Calculated properties

We ran HISS on an O vacancy with added 2 F near the interface of amorphous SiO2 on monolayer MoS2 (1.8 Å into the amorphous SiO2 from interface 1) (remark: one site in one model; includes a wider rearrangement of the stack; not checked against measurements) and found that its binding energy (positive if bound) relative to 2 free F atoms (Fermi level at the VBM of monolayer MoS2) is 11.12 eV.